DFT results

| Crystal | Space group | System | Theory | Remark | Result | measured |
|---|---|---|---|---|---|---|
| SiPBr | #46 | Te_Br, 1/10 substitution | PBE+D4 | doubtful: it includes the strain energy of another functional's geometry | energy of substitution 1.17 eV | - |
| bcc Hg | - | (001)-oriented surface, film 9.4 angstroms in thickness | PBE | - | ionisation energy 5.14 eV | - |
| SnAl2PbO6 | #146 | Vac_Sn^×, 40-atom simulation cell | PBE | - | average nearest-neighbor outward relaxation at the defect site 0.209 Å; maximum host-atom displacement Δr_max 0.385 Å | - |
| ZrHfN2 | #123 | Ti_Hf, 1/8 substitution | PBEsol | - | DOS within ~0.4 eV of E_F 0.306 states/eV per atom | - |
| B1 TaC | - | C_i^×, Ta-rich case, periodic cell with 32 atoms | PBEsol | - | formation enthalpy 6.82 eV | - |
| SiO2 | #9 | (010)-oriented surface, film 4.4 angstroms in thickness | PBE | - | surface energy per unit area 0.55 J m⁻² | SiO2 (amorphous): mean surface energy 0.27 J/m² (surface enthalpy) |
| AlInCu2O4 | #164 | Vac_In^×, 32-atom simulation cell | PBE | doubtful | total magnetic moment per cell 3 μB | - |
| TiO2(B) | #12 | (001)-oriented surface, film 18.8 angstroms in thickness | PBEsol | - | EA 4.44 eV | TiO2 (rutile, P42/mnm): electron affinity 3.9 eV (approximate) |
| PdNiSi | #38 | - | LDA | doubtful: it includes the strain energy of another functional's geometry | heat of formation -0.62 eV per atom | - |
| MgGeN2 | #160 | (11-20)-oriented surface, film 6.4 angstroms in thickness | r²SCAN | - | ionisation energy 5.23 eV | - |
| luzonite Ga3AlAs4 | #215 | - | PET-MAD-S 1.6 (machine-learned potential) | - | volume 22.8 Å³/atom | - |
| CdZnTe2 | #122 | Vac_Zn^×, 32-atom cell, chemical potentials of the pure elements | PBEsol | doubtful | formation enthalpy 2.13 eV | - |